Calculated properties

r2SCAN+rVV10 gives GdBi$_{15}$Te$_{15}$Se$_{16}$S (#1) a modulus of rigidity (G) of 13 GPa and an E-modulus of 34 GPa. r2SCAN predicts that Al7Sc2NaC7 (P-6m2) has a modulus of rigidity (G) of 96 GPa and an E-modulus of 234 GPa. r2SCAN gives LiSrMgGaSe$_4$ (#82) a modulus of rigidity (G) of 20 GPa and an E-modulus of 51 GPa. r2SCAN gives Fe$_6$AlSn (#123) a modulus of rigidity (G) of 39 GPa and an E-modulus of 107 GPa.